When a (010) thin film of Au₂RbCsSe₂ (about 11 Å thick (on the ordered crystal's own axes), with Ag for the outermost Rb) is calculated with HSE06@PBE, the E_vac − E_CBM is 3.3 eV.

When ordered ZnS₀.₅Se₀.₅(11-20) (#160) (3.9 Å film) is calculated with PBE, the E_vac − E_CBM is 3.2 eV.